{"formula": "KCNSe", "sg": "#57", "xc": "HSE06@PBE", "calculated band gap E_g [eV]": 4.61}